Calculated properties

Al2CuFe2Ga (I4/mmm) / PBEsol / N(E) within ~0.4 eV of EF 0.825 states/eV per atom / max. atomic spin moment ms 0.083 μB